DFT results

Au₂NdNi₉ (R-3m) by PBE -> energy of formation -0.10 eV per atom